Crystal & Space group & Case & Theory & Remark & Isotropic ²⁹Si hyperfine coupling a [MHz] & Axial ²⁹Si hyperfine coupling b (A∥ = a + 2b) [MHz] \\
\hline
zincblende SiGe & - & (H$_\text{i}$–C$_\text{Si}$) defect complex, an ordered alloy, charge 0, spin 1/2, about C3v symmetry, nucleus: Si with 4 Ge at 2.35 to 2.40 Å, 2.35 Å from the atom with the most spin, mean of 3 alike & HSE06 hybrid DFT & the isotropic part lacks core polarization & 14.6 & 0.75 \\
disilicon dinitride oxide (Si$_{2}$N$_{2}$O) & Cmc2$_{1}$, #36 & Va$_\text{Si}$ center, charge -3, spin 1/2, about C1 symmetry, nucleus: Si with 2 O at 1.67 Å and 2 N at 1.67 to 1.74 Å, part of the defect, 1.67 Å from the atom with the most spin & HSE06 hybrid DFT & the isotropic part lacks core polarization & 27.8 & -2.35 \\
diamond cubic silicon & Fd$\bar{3}$m, #227 & (Va$_\text{Si}$–C$_\text{Si}$) defect complex, charge -1, spin 1/2, about Cs symmetry, nucleus: Si with 3 Si at 2.33 to 2.34 Å, with the most spin & HSE06 hybrid DFT & the isotropic part lacks core polarization & -300 & -57.6 \\
4H-silicon carbide & - & (Va$_\text{Si}$–F$_\text{C}$) defect complex, 4H polytype, charge -2, spin 1/2, on the hexagonal site of Si and the quasi-cubic site of C, about C1 symmetry, nucleus: Si with 4 C at 1.83 to 1.91 Å, 1.83 Å from the atom with the most spin & PBEsol on HSE06 geometries & the isotropic part lacks core polarization & 20.9 & 0.34 \\
low quartz (silica) & - & (H$_\text{i}$–Mg$_\text{Si}$) defect complex, charge 0, spin 1/2, about C1 symmetry, nucleus: Si with 4 O at 1.61 to 1.62 Å, 3.81 Å from the atom with the most spin & HSE06 hybrid DFT & the isotropic part lacks core polarization & 19.1 & -1.09 \\
β-Si3N4 & P63/m & Si on N's site next to a vacancy of N, charge -1, spin 1/2, on the N site with 3 Si at a mean 1.74 Å and the N site with 3 Si at a mean 1.74 Å, about C1 symmetry, nucleus: Si with 3 Si at 2.17 to 2.21 Å, part of the defect, 2.54 Å from the atom with the most spin & DD-PBE0 on HSE06 geometries & this charge is never the stable one; the isotropic part lacks core polarization & -158 & 6.02 \\